When near-interfacial V_O in an amorphous Al2O3/SiO2 bilayer, both layers amorphous (5.2 Å into the amorphous Al2O3 from interface 1, at a site bonded to 4 Al) is calculated with hybrid DFT (HSE06) (remark: one site in one model; shallow levels aren't counted; a nearby site is lower; a lower state of another sort isn't counted; includes a wider rearrangement of the stack; a lower structure may be missing), the stable charge state at the VBM of amorphous Al2O3 is 2 e and the stable charge state at the CBM of amorphous Al2O3 is -2 e.